DFT results

We ran r2SCAN on the (100) surface of tetragonal Ta-Pd compound TaPd8 (space group I4/mmm) (8.2 Å film) and found that its average nearest-neighbor distance is 2.686 Å, its height difference between the highest and lowest nuclei in the film is 6.836 Å and its shortest interatomic distance is 2.664 Å.
We ran HSE06 on the (100) surface of orthorhombic Sr-La-Au compound SrLa5Au6 (space group Cmmm) (7.9 Å film) and found that its calculated Eg is 0.0 eV.
We ran HSE06 on a neutral sulfur vacancy in hexagonal La5Pb3S (lanthanum lead sulfide) (space group P6_3/mcm) (36-atom cell) and found that its density of states within about 0.4 eV of the Fermi energy is 0.543 states/eV per atom.
We ran LDA on tetragonal Mg-Ni-Ga compound MgNi2Ga (space group P4/mmm) and found that its density of states within about 0.2 eV of the Fermi energy is 0.545 states/eV per atom and its average vF is 5.011 10⁵ m/s.
We ran LDA on the (001) surface of monoclinic ordered Mg0.5Hg0.5O (space group C2/c) (8.0 Å film) and found that its calculated Eg is 2.2 eV.
We ran WC on the (100) surface of monoclinic BaAuBiSe3 (barium gold bismuth selenide) (space group P2_1/m) (8.4 Å film) and found that its vacuum work function is 4.5 eV.
When a substitutional nitrogen impurity at the oxygen site (site 3 of 3) in orthorhombic LiMgInO3 (lithium magnesium indium oxide) (space group Imm2) (1 in 15) is calculated with r2SCAN, the lattice parameter a is 3.091 Å, the lattice parameter b is 4.263 Å, the c-axis lattice parameter is 9.410 Å, the doped-site bond distance d_avg, averaged over the 6 nearest neighbours is 2.243 Å and the per-atom volume change ΔV/V0 is 1.066 %.
We ran r²SCAN+SOC on neutral lithium at an interstitial site in triclinic MgPb6S7 (magnesium lead sulfide) (space group P-1) (28-atom cell, from the pure elements) (remark: doubtful: it includes the strain energy of another functional's geometry) and found that its formation enthalpy is -0.5 eV.
When the (110) surface of tetragonal Mo-Pt compound Mo5Pt4 (space group I4/mmm) (5.9 Å film) is calculated with PBEsol, the density of states within about 0.2 eV of the Fermi energy is 0.960 states/eV per atom.
We ran HSE06 on a (100)-cut slab of Sr2IrO3 (strontium iridium oxide) (about 7 Å thick (on the ordered crystal's own axes), with Co for the outermost Ir) and found that its calculated Eg is 0.0 eV.
When tetragonal Ta-Mo compound Ta3Mo2 (space group I4/mmm) is calculated with PET-MAD-S 1.6 (machine-learned potential), the lowest zone-center optical phonon frequency (negative if imaginary) is 82.49 cm^-1.
We ran HSE06 on tetragonal Ba-Sr compound Ba3Sr4 (space group I4/mmm) and found that its density of states within about 0.4 eV of the Fermi energy is 1.195 states/eV per atom.
When the (110) surface of titanium dioxide-II (space group Pbcn) (3.5 Å film) is calculated with vdW-DF-C09, the EA is 4.3 eV. Experimentally, TiO2 (phase not stated) has an electron affinity of 4.8 eV (single crystal, (110) face, derived from measured work function minus bulk Fermi level depth, UPS and conductivity).
We ran HSE06 on triclinic ClLuMoO4 (space group P-1) and found that its average volume per atom is 17 Å³ per atom.
We ran r2SCAN on a neutral native tellurium interstitial in hexagonal Th7Te12 (thorium telluride) (space group P-6) (38-atom cell, Te-rich) and found that its formation enthalpy is 2.2 eV.
When a substitutional germanium impurity at the silicon site (4-fold site) in tetragonal La2Au4GaSi3 (lanthanum gold gallium silicide) (space group P-4m2) (1 in 12) is calculated with PBEsol, the substitution energy E_sub is 0.0 eV.
When triclinic V-Ni compound V2Ni13 (space group P-1) is calculated with PBEsol, the density of states within about 0.4 eV of the Fermi energy is 1.316 states/eV per atom.
When a substitutional lithium impurity at the copper site in orthorhombic Sc3Cu4Ge4 (scandium copper germanide) (space group Immm) (12.5% Li) is calculated with PBEsol, the density of states within about 0.4 eV of the Fermi energy is 0.263 states/eV per atom.
When cubic Ba4As (barium arsenide) (space group Pm-3m) is calculated with LDA, the ΔEf is -0.4 eV atom⁻¹.
When the (11-20) surface of rhombohedral BiSbSnZn (space group R3m) (4.5 Å film) is calculated with r2SCAN, the valence band maximum below the vacuum level is 4.8 eV.
When the (100) surface of tetragonal CaZn2Si2 (calcium zinc silicide) (space group I4/mmm) (4.2 Å film) is calculated with PBEsol, the vacuum work function is 3.7 eV.
We ran PBEsol on a substitutional arsenic impurity at the phosphorus site in hexagonal thallium(I) phosphate (space group P6_3) (1 in 4) and found that its substitution energy E_sub is 3.8 eV.
We ran HSE06 on the (100) surface of tetragonal Al2As2InSb (space group I-4m2) (8.5 Å film) and found that its EA is 3.9 eV.
We ran N12 on the (010) surface of monoclinic CdHg2Te3 (cadmium mercury telluride) (space group Cc) (13.8 Å film) (remark: doubtful: it includes the strain energy of another functional's geometry) and found that its surface energy γ is 0.1 J m⁻².